Formula & Functional & Remark & Result \\
\hline
CH3NH2* → CH3NH* + H* on Ru(0001) & harmonic transition-state theory on optB88-vdW//rev-vdW-DF2 & the same calculation in rev-vdW-DF2 missed its lab check on barriers & log10 of the forward rate coefficient in s⁻¹ at 200 °C 1.3; log10 of the forward rate coefficient in s⁻¹ at 300 °C 3.3; log10 of the forward rate coefficient in s⁻¹ at 400 °C 4.8; log10 kb (s⁻¹ per site, unit coverages) at 300 °C 1.4; log10 of the reactive sticking coefficient at 300 °C -1.8 \\
reaction Mo(N(CH3)2)2* + H* → Mo(N(CH3)2)* + HN(CH3)2* on Mo(110) & harmonic transition-state theory on RPBE//rev-vdW-DF2 & the saddle is only one stage's, and another may be higher; DFT didn't follow the whole path & log10 of the forward rate constant in s⁻¹ at 200 °C, per site at unit coverages -4.5; log10 of the forward rate constant in s⁻¹ at 300 °C, per site at unit coverages -1.4; log10 of the forward rate constant in s⁻¹ at 400 °C, per site at unit coverages 0.8; log10 kb (s⁻¹ per site, unit coverages) at 300 °C 8.7 \\